Simulation summary

* Ag₃F₈H₄Li [R3̄m]: DFT (PBEsol) bulk modulus B 43 GPa
* zinc-blende GeSi [F4̄3m], (1 1 0) surface plane, 7.9 Å film, hydrogen-capped: PBE0@PBE calculated energy band gap 2.5 eV; vs expt.: Si0.5Ge0.5 (alloy, amorphous): optical gap = 1.43 eV (film, hydrogenated a-Si,Ge:H, about 50 at.% Ge, magnetron sputtered, Tauc plot)
* Mg₂N₄SiSn [I4̄], Ga substitutional on Si (Ga_Si), under +3% of biaxial strain in the (001) plane, 1 in 4: PET-OMat-S (machine-learned potential) substitutional energy 3.4 eV
* Si₄TaW [C2/m], (1 0 0) surface plane, 4.0 Å film: MACE-MPA-0 (machine-learned potential) surface formation energy 2.0 J/m2
* CdHgTe₂ [P3m1], (112̄0) surface plane, 4.6 Å film: DFT (LDA) (remark: doubtful: it includes the strain energy of another functional's geometry) surface formation energy 0.3 J/m2
* NbP [I41md], neutral P vacancy, 36-atom cell, P-rich: DFT (r2SCAN) (remark: doubtful: it includes the strain energy of another functional's geometry) formation enthalpy 4.1 eV
* Mg2ZnO3 [P2/m], Li substituting for Zn, 1 in 8: r2SCAN+rVV10 (remark: doubtful: it includes the strain energy of another functional's geometry) substitutional energy 0.4 eV
* NbWC2 [P-6m2]: TPSS average DOS within approximately ±0.4 eV of the Fermi level 0.340 states/eV per atom
* AlAs₃GaIn [Cc]: DFT (PBE) calculated energy band gap 0.7 eV
* CoNiPt₂Si₂ [R3m], (112̄0) surface plane, 7.7 Å film: DFT (PBE) surface formation energy 1.8 J/m2
* rock-salt zirconium nitride [Fm3̄m], (0 0 1) surface plane, 6.8 Å film: DFT (PBEsol) (remark: doubtful: the k-mesh, or the interpolation on it, may be too coarse) electron work function 2.4 eV; vs expt.: ZrN (Fm-3m): work function = 3.9 eV
* monoclinic gallium(III) sulfide [Cc], (0 1 0) surface plane, 6.6 Å film: AM05 (remark: doubtful: it includes the strain energy of another functional's geometry) surface formation energy 0.4 J/m2